Within RPBE, Nb on a lattice site neighboring a lattice vacancy (Nb_Al–V_Al) in Al in Fm3̄m (minimum-energy geometry along the jump path) (remark: the same calculation in PBEsol missed its lab check) is found to have a V_rel of -5.6 Å^3. the reaction Ir(CH2CHCHCH2)(Cp)* + O* → Ir(Cp)* + CH2CHCHCH2O* on Ir(211) was studied in optB88-vdW//rev-vdW-DF2 (remark: this method puts whole depositions too far uphill), where its ΔrE for separately adsorbed species equals -1.09 eV. WCl5 in C2/m was studied in optB88-vdW//rev-vdW-DF2 (remark: not checked against measurements; open d shells are described poorly without a U), where its ΔfG at T = 200 °C, harmonic, referenced to W(s) + Cl₂(g) at p(Cl₂) = 1 bar equals -0.771 eV atom⁻¹, its ΔfG at T = 300 °C, harmonic, referenced to W(s) + Cl₂(g) at p(Cl₂) = 1 bar equals -0.709 eV atom⁻¹ and its ΔfG at T = 400 °C, harmonic, referenced to W(s) + Cl₂(g) at p(Cl₂) = 1 bar equals -0.648 eV atom⁻¹. the gas-phase dissociation GaMe(CF3) → Ga(CF3) + CH3 was studied in r²SCAN-D4//ωB97X-D3(BJ) (remark: not checked against measurements), where its bond dissociation energy at 0 K equals 1.37 eV. oxygen vacancy (V_O) close to the interface between amorphous HfO₂ and amorphous SiO₂ (within a-SiO₂, 3.1 Å beyond interface 1, first shell of 2 Si) was studied in HSE (remark: one site in one model; this method missed its lab check), where its Fermi contact coupling of 29Si at the atom carrying the most spin, charge state +1 equals -1156.3 MHz. Within r²SCAN, the [1̄11] symmetric tilt Σ13(431) boundary of fcc Rh is found to have a shortest Rh–Rh interatomic distance of 2.48 Å. Within harmonic transition-state theory on r²SCAN+rVV10//rev-vdW-DF2, the reaction H2O* → OH* + H* on Ni/Si-terminated NiSi(111) (remark: the same calculation in rev-vdW-DF2 missed its lab check on barriers) is found to have a log10 of the forward rate constant in s⁻¹ at 200 °C of 10.5, a log10 of the forward rate constant in s⁻¹ at 300 °C of 10.8, a log10 of the forward rate constant in s⁻¹ at 400 °C of 11.0, a common logarithm of the rate constant of the back reaction in s⁻¹ per site, at 300 °C and unit coverages of -3.3 and a log10 of the reaction probability per gas-surface collision at 300 °C of 0.0. Within LAK on r²SCAN geometries, an O atom (bonded to 3 In and 1 Ga; 2.90 Å from the defect) at an O vacancy holding one H (charge +1; as H on metal; the missing O was bonded to 4 In; nearest metals In at 2.0 Å, In at 2.3 Å, In at 2.5 Å, In at 2.7 Å and In at 3.6 Å) in non-crystalline In–Ga–Zn oxide with [In]:[Ga]:[Zn] = 2:1:1 (remark: such values missed their lab check; a learned potential made the glass) is found to have a ¹⁷O QCC (C_Q) of 2.43 MHz. the decomposition of adsorbed Al(N(CH₃)₂)Cl to surface-bound Al(N(CH₃)₂) and an adsorbed chlorine atom on the Al/Sc-terminated (111) surface of Al₃Sc was studied in r²SCAN+rVV10//rev-vdW-DF2 (remark: this method puts whole depositions too far uphill), where its ΔrE for separately adsorbed species equals 0.23 eV. Within PBEsol ΔSCF on r²SCAN+rVV10 geometries, a Cl atom (bonded to H, and to W of the surface) of intact adsorbed HCl on pristine W(110) (adsorbed at an areal density of 0.88/nm²) (remark: not checked against measurements; at best metastable, as a reacted form is lower) is found to have a Cl 2p3/2 binding energy shift relative to Cl bonded to H in gas-phase HCl (work function of the adsorbate-free surface added) of -1.79 eV. Within HISS, a regular In-O bond near the interface of amorphous SiO2 on amorphous InGaZnO4 (model 2) (0.2 Å into the amorphous SiO2 from interface 2, total charge 0, reaction: In-O + H2O → In-OH + H-O) (remark: one path at one site in one model; the bonds that change differ from those named; the reactants have a lower arrangement; not checked against measurements) is found to have an ETS − EIS of 0.76 eV and an energy change of the reaction (products minus reactants) of 0.20 eV. Within LC-ωPBE-D3(BJ)/SMD//B3LYP-D4, the aqueous oxidation of the Si-Si bond of SiH2-SiH2 in the ring SiH2(SiH2)3 (a cluster model of amorphous silicon) by HO2⁻ (explicit solvation by 3 extra waters, 1 molar etchant, oxidation in more than one elementary step) (remark: this method missed its lab check) is found to have a relative Gibbs energy of the pre-reactive complex (25 °C, separated reactants as zero) of 20.5 kJ/mol, a G(TS1) − G(separated reactants) for Si–O formation at 25 °C of 28.7 kJ/mol, a ΔG(IM1) vs. separated reactants (bond intact, 25 °C) of 16.3 kJ/mol, a Gibbs free energy ΔG at 25 °C of the second transition state, in which the Si–Si bond breaks, referenced to infinitely separated reactants of 29.7 kJ/mol, a Gibbs free energy of the second intermediate (bond cleaved, nothing in its place) relative to the separated reactants at 25 °C of 7.5 kJ/mol and a Gibbs energy of the third transition state relative to the separated reactants (Si-O forms and O-O breaks, 25 °C) of 57.0 kJ/mol. Within transition-state theory on CCSD(T)//PBE0-D3(BJ), the gas-phase reaction SiMe3(NHSiMe3) + HF → SiMe2F(NHSiMe3) + CH4 (remark: not checked against measurements; the barrier from the reactants' complex may be much higher) is found to have a log10(k′/s⁻¹), with k′ the pseudo-first-order rate constant at 100 Pa co-reactant and 200 °C of -12.9, a log10(k′/s⁻¹), with k′ the pseudo-first-order rate constant at 100 Pa co-reactant and 300 °C of -10.3 and a log10(k′/s⁻¹), with k′ the pseudo-first-order rate constant at 100 Pa co-reactant and 400 °C of -8.4. Within transition-state theory on r²SCAN+rVV10, the reaction N-H* + MoOCl4 → N-MoOCl3* + HCl on AlN(0001), with NH2 on three in four of the top Al atoms and NH3 on the rest (1.00 nm² cell, gas at 10 Pa) (remark: this method missed its lab check on sticking probabilities; an electron probably moves on adsorption; other bonds change too; the adsorbed by-product has given its proton to another atom; the adsorbed molecule is an ion; the polar slab has an unscreened field) is found to have a base-10 logarithm of the per-site net rate in s⁻¹ at 150 °C, assuming no competing reactions of 0.4, a base-10 logarithm of the per-site net rate in s⁻¹ at 250 °C, assuming no competing reactions of 0.1, a base-10 logarithm of the per-site net rate in s⁻¹ at 350 °C, assuming no competing reactions of -0.1 and a base-10 logarithm of the per-site net rate in s⁻¹ at 450 °C, assuming no competing reactions of -0.2. gaseous SiH2(OMe2) (name: (dimethyl ether)dihydridosilicon) was studied in binary-encounter-Bethe (BEB) theory on Hartree-Fock orbitals with an ωB97M-V threshold (remark: not checked against measurements), where its ⟨σ_ion v⟩ for Maxwellian electrons at kT_e = 2 eV equals 9.9e-16 m³/s, its ⟨σ_ion v⟩ for Maxwellian electrons at kT_e = 3 eV equals 5.1e-15 m³/s, its ⟨σ_ion v⟩ for Maxwellian electrons at kT_e = 5 eV equals 2.4e-14 m³/s and its ⟨σ_ion v⟩ for Maxwellian electrons at kT_e = 10 eV equals 9.7e-14 m³/s. Within transition-state theory on ωB97M-V//r²SCAN+rVV10, the reaction O-H* + MgCp2 → O-Mg(C5H5)* + CpH (first ligand exchange) on hydroxylated α-Al2O3(0001), with 15.3 bridging OH per nm² (1.37 nm² cell) (remark: r2SCAN+rVV10 missed its lab check on barriers; a higher saddle may lie on the way) is found to have a log10(k/s⁻¹) from the adsorbed state at 100 °C of 3.0, a log10(k/s⁻¹) from the adsorbed state at 200 °C of 5.0, a log10(k/s⁻¹) from the adsorbed state at 300 °C of 6.4 and a log10(k/s⁻¹) from the adsorbed state at 400 °C of 7.3. A Ga atom (bonded to 4 O at 1.81 to 1.89 Å) (the lower in coupling of 2 such) in non-crystalline In–Ga–Zn oxide with [In]:[Ga]:[Zn] = 1:1:2 (melt-quench model no. 1, without defects) was studied in r²SCAN (remark: such values missed their lab check; a learned potential made the glass), where its C_Q (e²qQ/h) of ⁷¹Ga equals 14.0 MHz and its asymmetry parameter η of the electric field gradient tensor equals 0.68. The reaction Si-O + H2O → Si-OH + H-O of one molecule with one Si-O bond in non-crystalline Al₂SiO₅ (average of 3 typical bonds) was studied in r²SCAN+rVV10 (remark: this method missed its lab check on reaction energies; a learned potential made the glass; the search is unsure in glasses with a metal; at some sites the attacked bond doesn't fully break), where its reaction energy ΔE referenced to the isolated molecule and the bare glass, negative if favorable equals 0.62 eV. Interstitial Rh in TiSi2 in Fddd was studied in PBEsol on r²SCAN geometries (remark: not checked against measurements), where its solution energy of Rh relative to bulk Rh equals 1.79 eV. Within r²SCAN+rVV10, single K atom on a freestanding 1L graphene sheet with no defects (at the site where it adsorbs) (remark: this method missed its lab check) is found to have a perpendicular distance from the mid-plane of the sheet of 2.57 Å. The reaction Si-C + NH3 → Si-NH2 + H-C of one molecule with one Si-C bond in Si₄₂C₁₀O₆₄ model of amorphous silicon oxycarbide containing 9 at.% carbon and no hydrogen (average of 3 typical bonds) was studied in PBE0-D3(BJ) on r²SCAN+rVV10 geometries (remark: barely checked against measurements; the glass is a bond-switching model; probably about 0.2 eV too low, to judge by coupled cluster on molecules; includes the molecule's move from another atom, where it may react more easily), where its energy barrier relative to the most stable pre-reaction complex at the bond equals 2.57 eV. A Hf atom (bonded to 5 O at 2.03 to 2.49 Å and 1 W at 3.23 Å; 2.7 Å into the monoclinic HfO2(010) from the electrode's outer plane) in a stack of monoclinic HfO2(010) between W(110) electrodes was studied in PBEsol ΔSCF on r²SCAN geometries (remark: atoms' shifts narrowly missed their lab check; one small model of the interface; a final state screened by an electron from the metal, up to 1 eV under the poorly screened one; the oxide's binding energies are probably too high), where its Hf 4f binding-energy shift from gaseous HfF₄ (Fermi-level reference for the solid, vacuum-level reference for the gas) equals -9.09 eV. the dissociation step N₂(ad) → 2 N(ad) on tetragonal MoSi₂(112) with Si termination and 9.7 × 10¹⁴ preadsorbed N atoms per cm² (slab area 1.24 × 10⁻¹⁴ cm² per cell) was studied in optB88-vdW//rev-vdW-DF2 (remark: the same calculation in rev-vdW-DF2 missed its lab check on clean surfaces' barriers; the surface itself rearranges; the layer rearranges into a lower form than its reference; the layer has a lower arrangement that the search missed; may include a further rebuilding of the surface), where its reverse Ea relative to isolated adsorbed products equals 1.82 eV. The ligand transfer F* + Al(CH3)3 → CH3* + AlF(CH3)2, which hands CH3 to a top Zn atom (originally bonded to 4 F and 1 O; already with 1 CH3 in place of as many F; already 4.5 Å from its original site) on fluorinated hexagonal wurtzite (P6_3mc) ZnO(101̄0) with 11.9 F/nm² (periodic surface cell, 1.34 nm² in area) was studied in HSE06-D3(BJ)//r²SCAN+rVV10 (remark: not checked against measurements; the surface is metastable, as it has a lower form), where its adsorption energy of the reactant in the initial state, negative when bound equals -1.93 eV, its E_rxn, isolated reactants to isolated products equals -0.40 eV, its ΔE from separated reactants to adsorbed products, prior to desorption equals -1.10 eV and its energy change on desorption of the gaseous product equals 0.70 eV.